Calculated properties

trigonal MoNbS₃Se in P3m1, #156 by HSE06+D3(BJ) → calculated bandgap 0.00 eV
monoclinic HgK₂Br₃Cl in Cm, #8 by RS-DDH → calculated direct band gap 4.677 eV
trigonal Mo₂W₂S₇Se in P3m1, #156, (0001) plane strained biaxially by +1.5%, remaining dimensions unchanged by GLLB-SC → calculated direct band gap 1.221 eV
orthorhombic ordered Mg₀.₅Zn₀.₅Se in Pmma, #51 by MS2 (remark: doubtful) → harmonic mean of the directional hole effective masses 0.356 m_0